Computed values

| Formula | System | Method | Remark | Result |
|---|---|---|---|---|
| gaseous Mo(C6H6)(CO)⁻ | doublet, anion of: (benzene)(carbonyl)molybdenum | ωB97M-V//ωB97X-D3(BJ) | - | electronic energy difference E(quartet) − E(doublet) 0.15 eV |
| gas-phase dissociative ionization e⁻ + InHMeCl → InHCl⁺ + CH3 + 2 e⁻ | - | CCSD(T)//ωB97X-D3(BJ) | not checked against measurements | thermochemical threshold at 0 K 10.09 eV |